Crystal & Method & Offset of the smallest direct gap above the band gap calculated with PBEsol-1/2 [eV] \\
\hline
wurtzite beryllium selenide & PBEsol-1/2 & 0.58 \\